At the r2SCAN meta-GGA level, a Co-on-Al substitution in rhombohedral perovskite LaAlO3 (most stable configuration of each charge state) (remark: a doubtful electronic state; not checked against measurements) shows a donor level (0/+1) above Ev of 0.67 eV.

At the r²SCAN+rVV10 with HSE06 band edges + a hydrogenic model with r²SCAN's band mass level, an Ag-on-Ge substitution in orthorhombic GeSe (remark: less sure for a partly filled d or f shell; this method missed its lab check) shows an acceptor level (-1/0) above Ev of 0.04 eV and an acceptor level (-1/0) below Ec of 1.31 eV.

According to HSE06 hybrid DFT, I on S's site in 3R-MoS2 in R3m (on the 3a site with 3 Mo neighbours at a mean 2.40 Å) (remark: this method missed its lab check) has a donor level (0/+1) above Ev of 0.93 eV and a donor level (0/+1) below Ec of 0.37 eV.

At the DD-RSH-CAM level, a P-on-Se substitution in ordered Mg0.25Zn0.75Se in P-43m (alloy with an ordered atomic arrangement) (remark: a charge may not be stable; this method missed its lab check) shows a transition level (+1/+3) above Ev of 0.28 eV and a transition level (+1/+3) below Ec of 3.09 eV.

At the G₀W₀@r²SCAN + r²SCAN relaxation energies level, a P-on-Zn substitution in ordered Mg0.125Zn0.875Se in F-43m (ordered alloy, 24g site, 4 Se neighbours at a mean 2.46 Å) (remark: a charge may not be stable; the host's gap may be too narrow; not converged with the cell's size; not checked against measurements) shows a double donor level (+1/+2) above Ev of 0.55 eV.

According to r2SCAN meta-GGA, an Au-on-Zn substitution in wurtzite ZnO (total magnetization (μB): 1 for q = +2, 0 for q = +1) (remark: one charge would lose its carrier to a band; depends on the cell's size; this method missed its lab check) has a double donor level (+1/+2) above Ev of -0.41 eV and a double donor level (+1/+2) below Ec of 1.66 eV.

According to r2SCAN meta-GGA, Mn on Ga's site next to Sn on Ga's site in wurtzite GaN in P63mc (in its lowest form at each charge) (remark: the pair may not be bound; not checked against measurements) has a double donor level (+1/+2) above Ev of 0.39 eV, a pressure coefficient of the energy separation from the VBM up to the (+2/+1) level of 4 meV/GPa and a ∂(E_CBM − ε(+2/+1))/∂P of 32 meV/GPa.

As measured, CdTe (F-43m) has a defect level above the valence band of 58.8 meV, or 0.0588 eV (for Na, acceptor). According to HSE06 + a hydrogenic model with r²SCAN's band mass, Na on Cd's site in zinc-blende CdTe in F-43m (remark: spin-orbit coupling matters here, and is left out; not checked against measurements) has an acceptor level (-1/0) above Ev of 0.07 eV and an acceptor level (-1/0) below Ec of 1.50 eV.

At the DD-RSH-CAM level, an Au-on-Hf substitution in ordered Hf0.5Zr0.5O2 in P2_1 (alloy with an ordered atomic arrangement) (remark: spin-orbit coupling matters here, and is left out; less sure for a partly filled d or f shell) shows a donor level (0/+1) above Ev of 1.75 eV, a donor level (0/+1) below Ec of 4.97 eV, an acceptor level (-1/0) above Ev of 2.13 eV, an acceptor level (-1/0) below Ec of 4.59 eV, a double acceptor level (-2/-1) above Ev of 3.35 eV and a double acceptor level (-2/-1) below Ec of 3.37 eV.

According to HSE06 hybrid DFT, a Sn-on-Si substitution in Si2CN4 in Aea2 (remark: the host's gap may be too narrow) has a transition level (-2/0) above Ev of 3.73 eV and a transition level (-2/0) below Ec of 2.06 eV.

At the r2SCAN meta-GGA level, a complex of an Al monovacancy and a Ge-on-Al substitution in α-Al2O3 (most stable configuration of each charge state) (remark: not checked against measurements) shows a double acceptor level (-2/-1) above Ev of 0.94 eV, a pressure coefficient of the energy separation from the VBM up to the (-1/-2) level of 7 meV/GPa and a ∂(E_CBM − ε(-1/-2))/∂P of 42 meV/GPa.

According to HSE06 hybrid DFT, a Ge-on-Zn substitution in sphalerite (ZnS) (remark: a charge may not be stable; the host's gap may be too narrow) has a double donor level (+1/+2) above Ev of 1.61 eV, a double donor level (+1/+2) below Ec of 1.77 eV, a donor level (0/+1) above Ev of 1.72 eV and a donor level (0/+1) below Ec of 1.66 eV.